Task: estimate the r2SCAN result for a neutral He interstitial in Rb2Mg3GeP4 (C222) (30-atom cell).
Answer: displacement d_max of the most displaced host atom 0.274 Å

Task: estimate the r2SCAN result for a B2Fe3(101) slab (P4/mbm, tetragonal) (film thickness 6.3 Å).
Answer: net magnetic moment μ 1.49 μB/atom

Task: estimate the r2SCAN result for arsenic substituting for sulfur (As_{S}) (site 1 of 8) in MoS8TaW2 (Cm, monoclinic) (site fraction 1/32).
Answer: density of electronic states g(E) within roughly 0.4 eV on either side of the Fermi level 0.331 states/eV per atom

Q: What does HSE06 give for hafnium substituting for indium (Hf_{In}) in φ-AgIn2 (site fraction 1/16) (remark: doubtful: it includes the strain energy of another functional's geometry)?
A: The ΔE_sub is 0.61 eV.

Task: estimate the r2SCAN result for CoGeSc2Si (C2/m, monoclinic).
Answer: average volume per atom 16.3 Å³/atom

Q: What does optB86b-vdW give for CaScB4 (P6/mmm)?
A: The density of electronic states g(E) within roughly 0.2 eV on either side of the Fermi level is 0.226 states/eV per atom.

Q: What does PBEsol give for zinc substituting for gallium (Zn_{Ga}) (12-fold site) in Al8Ga3La3 (Immm, orthorhombic) (site fraction 1/9)?
A: The density of electronic states g(E) within roughly 0.4 eV on either side of the Fermi level is 0.345 states/eV per atom.

Q: What does r2SCAN+D3(BJ) give for Bi8TeSe3S2 (Pm)?
A: The excess enthalpy over a mechanical mixture of R-3m Bi4Se2S and R-3m Bi4Te2S is 1.757 meV per atom.